First-principles data

[r2SCAN+rVV10] aminated monoclinic HfO2(001), with 3.8 bridging NH2 and 3.8 bridging OH per nm², reaction O-H* + MoO2Cl2 → O-MoO2Cl* + HCl, 1.06 nm² cell (remark: the slab has a lower form): length of the new Mo-O bond in the product = 2.22 Å
[r2SCAN+rVV10] hydroxylated hexagonal La2O3(0001), with 10.0 OH per nm², reaction MoCl5 → MoCl4* + Cl*, 1.20 nm² cell (remark: other bonds change too; the slab has a lower form; the surface has many forms, and lower ones may exist): length of the new Mo-O bond in the product = 1.69 Å, length of the new Cl-La bond in the product = 3.05 Å